DFT results

MgYSn₂ in #121, neutral v_{Mg}, 32-atom cell / DFT-LDA / mean density of states in a window of roughly ±0.4 eV centred on E_F 0.369 states/eV per atom
Ta4Au, (001) film, about 11 Å thick ({110} on the underlying cubic axes), with Nb for the outermost Ta / DFT (r2SCAN) / work function 4.63 eV